First-principles data

[PET-OMat-S (machine-learned potential)] Hg2PBr(11-20) slab (R3m, No. 160), 8.7 Å thick film: surface formation energy = 0.02 J/m2
[PET-MAD-S 1.6 (machine-learned potential)] ThCu2(10-11) slab (P6/mmm, No. 191), 10.1 Å thick film: surface formation energy = 1.22 J/m2